{"formula": "amorphous InGaZnO4 with a low mass density of 5.24 g cm⁻³", "case": "In atom (neighbours O at 2.01, 2.03, 2.05 and 2.12 Å; nearest metal In at 3.07 Å; 2.57 Å from the defect) at an O vacancy with one H 3.9 Å away (charge 0; as H on metal; the missing O was bonded to 1 In, 2 Ga and 1 Zn; the metals nearest to the vacant site are In at 2.0 Å, Zn at 2.3 Å, Zn at 2.4 Å, In at 2.6 Å and Zn at 3.5 Å)", "xc": "r²SCAN", "remark": "not checked against measurements; a learned potential made the glass; it may ionize in a larger cell; this method's Ga and In couplings were 30 to 70% too small in two measured radicals; the isotropic part lacks core polarization; this form is never the stable one in HSE06", "isotropic ¹¹⁵In hyperfine coupling [MHz]": 434, "principal ¹¹⁵In hyperfine value (smallest in size) [MHz]": 428, "principal ¹¹⁵In hyperfine value (middle in size) [MHz]": 429, "principal ¹¹⁵In hyperfine value (largest in size) [MHz]": 444}